Computed values

Formula & Symmetry & Functional & Result \\
\hline
KYPb & Pnma & HSE06 & calculated least direct gap 1.20 eV \\
OsRe$_3$Hf$_9$Y & P6$_3$/mmc & r2SCAN & volume 20.4 Å³/atom \\